harmonic transition-state theory on RPBE//rev-vdW-DF2 run on the reaction CH3C(CH3)OH* → CH3C(CH3)O* + H* on Mo(110) finished: log10(k_f/s⁻¹) at 200 °C = 8.2, log10(k_f/s⁻¹) at 300 °C = 9.0, log10(k_f/s⁻¹) at 400 °C = 9.6, common logarithm of the rate constant of the back reaction in s⁻¹ per site, at 300 °C and unit coverages = -3.6
HSE06 ΔSCF run on amorphous ZrO2/amorphous SiO2 heterostructure, O atom (bonded to 1 Si at 1.59 Å and 1 Zr at 2.07 Å with an angle of 127°; 0.5 Å into the amorphous ZrO2 from the interface) in a stack (remark: atoms' shifts narrowly missed their lab check; one small model of the interface) finished: O 1s XPS peak shift towards higher binding energy from the average position inside the amorphous ZrO2 = 0.27 eV
DFT-PBEsol run on monoclinic (P21/c) Hf0.5Zr0.5O2 with Y on 6.25% of the cation sites and compensating vacancies on 1.56% of the O sites, clamped to the polar phase's (001) plane at +2% biaxial strain, in its own lowest orientation, one quasi-random Hf15Zr15Y2O63 cell (remark: not checked against measurements) finished: shortest pseudocubic lattice parameter = 5.151 Å, intermediate axis length of the pseudocubic unit cell = 5.159 Å, longest pseudocubic axis = 5.358 Å
DFT (r2SCAN) run on Si3N4, recoiling N atom, β-Si3N4 structure, off the threefold axes, bonded to 3 Si, 182-atom cell at 0 K, kicked along [0.1 -0.05 -0.05 1], 38° from pointing at a bonded neighbour, on a line that passes 1.1 Å from the Si atom 1.4 Å ahead, one trajectory after a recoil of 20.6 eV (remark: not checked against measurements) finished: excess potential energy ΔE_pot over the pristine lattice at the trajectory's highest-energy snapshot = 17.86 eV
hybrid DFT (HSE06) run on monoclinic HfO2 (P21/c), Mo_i, charge -1, spin 1/2, about C1 symmetry, nucleus: O with 4 Hf at 2.16 to 2.25 Å, 3.04 Å from the atom with the most spin finished: ¹⁷O A-tensor eigenvalue of smallest magnitude = -25.8 MHz, ¹⁷O A-tensor eigenvalue of intermediate magnitude = -25.8 MHz, ¹⁷O principal hyperfine coupling constant (largest in magnitude) = -38.6 MHz, core-polarisation term of the isotropic ¹⁷O HFCC = 2.94 MHz
DFT (r2SCAN) run on O vacancy in the vicinity of the a-InGaZnO4/a-Al2O3 interface, 2.0 Å into the amorphous Al2O3 from interface 2, total charge +2, reaction: H in the O vacancy + H on a nearby anion → the vacancy + H2 (remark: one path at one site in one model; may include a change elsewhere in the stack; an end point may not be fully relaxed; not checked against measurements) finished: reverse barrier = 0.75 eV
rev-vdW-DF2 run on OH-covered β-Ga2O3(010) with 5.8 terminal OH nm⁻² and 5.8 bridging OH nm⁻², band of the bend of OH bonded to two Ga (mixed with the bend of OH bonded to Ga; the 4th highest in wavenumber of 6 such; 2 modes per cell), 1.4 nm² cell (remark: such values missed their lab check in r2SCAN+rVV10) finished: intensity-weighted band center in the harmonic approximation = 1052 cm⁻¹
rev-vdW-DF2 run on Cu(111) (clean surface), ordered monolayer of the alkyne C10H18 (R-C≡CH → RCC* + ½ H2, R = octyl), 5.21 molecules per nm², 2 per cell (remark: this kind of calculation missed its lab check) finished: monolayer thickness d between the uppermost atoms of the uncoated substrate and of the molecules, neglecting H = 11.0 Å